compound & system & functional & remark & removal energy (at the easiest site found, with any ligands taken from the surface) [eV] \\
\hline
Si(110), with one H on each top Si atom, after replacing 7.2 H per nm² by Br & removal of one surface atom as SiBr2(g), 1.25 nm² cell & RPBE//r2SCAN+rVV10 & not checked against measurements; a rebuilt layer, which a real surface needn't reach; an upper bound & 2.70 \\